DFT (r2SCAN) gives magnesium on the gallium sublattice at the P-core 30° Shockley partial dislocation in GaP in No. 216 (Burgers vector 1/6⟨112⟩, line along ⟨110⟩, glide plane (111), core structure: glide set, with its core atoms paired along the line, one defect per 15.4 Å of line) a distance between Mg and its closest neighboring atom at the core, charge -1 of 2.48 angstrom, a net atomic charge of Mg at the dislocation core from Löwdin population analysis, charge state -1 of 1.45 e, a separation between the most favourable binding site and the centre of the dislocation core in charge state -1 of 1.8 angstrom and a percentage excess in Voronoi volume, in the pristine core, at its preferred site in charge state -1 of 9.5 %. DFT (r2SCAN) predicts that an Mg atom inserted into amorphous WO3 (charge +2, mean over cells' lowest sites) (remark: this method missed its lab check; a learned potential made the glass) has a shortest interatomic distance from Mg of 1.96 angstrom.